Compound  Symmetry  Case  Method  Remark  Result
ZrSi  Cmmm, no. 65  -  PBEsol  -  electronic DOS in a window of about ±0.2 eV centered on the Fermi energy 0.470 states/eV per atom; Fermi velocity averaged over the Fermi surface 4.746 10⁵ m/s
AgMo7  C2/m, no. 12  -  EAM (force field)  without LO-TO splitting  highest Γ-point phonon frequency 276 cm⁻¹
RhCu  Pmmn  -  PET-OMat-S (machine-learned potential)  -  energy relative to the P-6m2 ordering -26.38 meV atom⁻¹
NbTaLi2O6  Fm-3m, no. 225  under 10 GPa  r2SCAN  -  average volume per atom 11.6 Å^3/atom